Calculations on atomic fluorine (one atom) on freestanding 1L 1H-WS2 with one vacancy in the top S sublayer (at the transition state for passing through) with r2SCAN+rVV10 (remark: bonds of the sheet break open) yield a wavenumber of the guest's highest vibration in the harmonic approximation (sheet immobilised) of 615 cm^-1, a harmonic vib. freq. of the guest (2nd highest, frozen host) of 342 cm^-1 and a 3rd highest harmonic normal-mode frequency of the guest with all host atoms frozen of 202 cm^-1.